First-principles data

1. Y₆CrGe₂S₁₄(001) (P1), S termination above S, Y, GeS, S, Y, YS, 2 S and Cr, from the bulk band edges: DFT (r2SCAN) electron affinity 3.94 eV
2. Ba2SiS4 (Pnma), (001) surface, ending in Ba over 2 S, BaS2, Si, Si and BaS, from the bulk band edges: r2SCAN+rVV10 electron affinity 1.26 eV
3. CdAl4As4Se (R3m), (01-120) surface, ending in Se over CdAl4As4, from the bulk band edges: DFT (r2SCAN) electron affinity 3.79 eV
4. Ge(SeO3)2 (P21/c), (001) surface, ending in O over Se, from the bulk band edges: hybrid DFT (HSE06) electron affinity 3.39 eV
5. ordered In₀.₇₅Al₀.₂₅P(100) (P4̄3m), half a plane of In termination above 2 P, from the bulk band edges: hybrid DFT (HSE06) electron affinity 3.21 eV
6. Cs₃Nb₂Cl₉(0001) (P6₃/mmc), Cs termination above 3 Cl, from the bulk band edges: hybrid DFT (HSE06) electron affinity 3.29 eV
7. 2H-silver gallium oxide(213̄0), AgO₂ termination above 2 Ga, from the bulk band edges: DFT (r2SCAN) electron affinity 4.35 eV
8. TlPrMo₂O₈(100) (P4/nnc), 2 O termination above 2 O and TlPrMo₂, from the bulk band edges: DFT (r2SCAN) (remark: 4f levels left out) electron affinity 3.73 eV